Calculations on brittle cleavage along a (111) sheet of Ir solutes occupying Cu lattice sites in Cu (Fm-3m, no. 225) (Ir coverage 4.52 atoms nm⁻² or 1 per 4 primitive 1×1 cells, no net cell charge, cleavage through a 2.06 Å interlayer gap) with RPBE on rescaled r2SCAN geometries (remark: the same calculation in r2SCAN missed its lab check) yield an E_seg per Ir atom (bulk → relaxed cleavage surface, negative values weaken cohesion) of 0.34 eV and a relative change in relaxed cleavage energy compared with the pristine crystal of 10.3 %.
With r2SCAN meta-GGA, we obtain for brittle cleavage along a (111) sheet of Ir solutes occupying Al lattice sites in Al (Fm-3m, no. 225) (Ir coverage 3.63 atoms nm⁻² or 1 per 4 primitive 1×1 cells, no net cell charge, cleavage through a 2.30 Å interlayer gap) (remark: this method missed its lab check) an E_seg per Ir atom (bulk → relaxed cleavage surface, negative values weaken cohesion) of 0.22 eV and a relative change in relaxed cleavage energy compared with the pristine crystal of 6.8 %.